{"formula": "amorphous InGaZnO4 of low density (5.24 g/cm³)", "case": "In atom (neighbours O at 2.10, 2.14, 2.18, 2.20, 2.22 and 2.28 Å; nearest metal Ga at 2.86 Å; 4.01 Å from the defect) at an O vacancy (charge +1; the missing O was bonded to 2 In and 1 Ga; nearest metals In at 2.4 Å, In at 2.5 Å, Ga at 3.1 Å, Ga at 3.1 Å and In at 3.5 Å)", "xc": "LAK on r2SCAN geometries", "remark": "a learned potential made the glass; this form is never the stable one in HSE06", "net s spin on the atom (in its PAW sphere) [electrons]": 0.005, "net p spin on the atom (in its PAW sphere) [electrons]": 0.002, "net d spin on the atom (in its PAW sphere) [electrons]": 0.001}